Calculated properties

[HSEsol] Rh4PtGa5 (space group P4/mmm), (101) surface, 8.6 Å film (remark: doubtful: it includes the strain energy of another functional's geometry): surface formation energy = 2.17 J/m^2
[DFT (r2SCAN)] trigonal Li2CeN2(10-11) surface (space group P-3m1), 10.7 Å thick layer: surface formation energy = 0.77 J/m^2